Calculated properties

## methylated amorphous SiO₂ with 2.8 × 10¹⁴ Si-CH₃/cm² and 1.4 × 10¹⁴ OH/cm² (SiOCH model), reaction [CH3O3S]* + Ru(tmm)(CO)3 → [CH3O3S]Ru(tmm)(CO)2* + CO (Ru(tmm)(CO)3 = tricarbonyl(trimethylenemethane)ruthenium) at a full inhibitor layer of methanesulfonic acid (bound by MeSO3H + OH* → CH3SO3* + H2O; 0.7 per nm²), 1.45 nm² cell
HSE06-D3(BJ)//r2SCAN+rVV10 results
remark: not checked against measurements; an unconfirmed saddle; one patch of a glass that a learned potential made; the slab may have a lower form
TS energy relative to separated reactants: 1.39 eV
ΔE‡ (from the adsorbed state): 1.96 eV